Calculated properties

formula  space group  functional  remark  energy of mixing from CoPt3Cu4 and FePt3Cu4 in the C2/m structure [meV/atom]
triclinic Fe-Co-Pt-Cu compound FeCoPt₆Cu₈  P-1  HISS  doubtful: it includes the strain energy of another functional's geometry  -7.144